At the PBEsol ΔSCF on r2SCAN+rVV10 geometries level, a surface Hf atom (bonded to 5 O and F, and to O of the adsorbate; 3.3 Å below the adsorbate-free surface's top heavy atom) beside intact adsorbed hexafluoroacetylacetone (enol) on non-crystalline HfO2 carrying 6.7 fluorine atoms per nm² of surface (coverage 0.84 × 10¹⁴ cm⁻²) (remark: its lab check passed, but had no case like this; one small patch, and a learned potential made the glass; the surface is metastable, as it has a lower form; a bond of the surface opens; less sure for a transition metal in a compound) shows a hafnium 4f7/2 core-electron binding energy shift (ΔCEBE) from the same level in the substrate of 0.49 eV.

According to HSE06 ΔSCF on r2SCAN geometries, a Zn atom (with a share of the trapped electrons; neighbours O at 1.92, 1.97 and 2.11 Å; nearest metal Zn at 2.38 Å; 1.75 Å from the defect) at an O vacancy (charge 0; the missing O was bonded to 4 Zn; nearest metals Zn at 1.6 Å, Zn at 1.7 Å, Zn at 1.9 Å, Zn at 2.4 Å and Zn at 3.1 Å) in a-GaZnO (Ga:Zn = 1:5) (remark: not checked against measurements; a learned potential made the glass) has a Zn 2p core-level binding energy shift relative to the Zn average in the defect-free film of -0.73 eV.